First-principles data

- KICl2 (Pnma): G0W0 with spin-orbit coupling calculated band gap Eg 4.4 eV
- K3CuIn4Se8 (P21): r2SCAN+rVV10 ΔEf -0.9 eV per atom
- HgNiMn2O6(13-1) surface (C2/m): r2SCAN+U specific surface energy 1.0 J/m²
- Na2PdAu3 (R-3m): r2SCAN ΔEf -0.4 eV per atom
- Ba10ThTe24 (P422): r2SCAN+rVV10 volume 38 A^3/atom
- Sr3CaMn2O8 (P4mm): r2SCAN+U r2SCAN+U BTE phonon MFP at 50% thermal conductivity accumulation at 300 K 18.5 nm, four-phonon contribution to the total scattering rate of heat-carrying phonons at 300 K (BTE, r2SCAN+U) 12.1 %
- La4Bi2Mn2O4Te (I4/mmm): HSE06 volume 23 A^3/atom
- ScMo2SiS7 (P312): r2SCAN volume 21 A^3/atom
- CsCuPTeSe2 (P2_1/c): r2SCAN ΔEf -0.6 eV per atom
- ScHS (P-6m2): r2SCAN density ρ 3.47 g/cm³, signed distance to the hull of all other phases (positive above) -62 meV atom⁻¹, cohesive energy (E_coh) 4.67 eV per atom
- BaTe3O8 (P42/m): DD-RSH-CAM with spin-orbit coupling calculated band gap Eg 4.6 eV
- FeBe2 (P-62m), no spin: r2SCAN ΔEf 0.2 eV per atom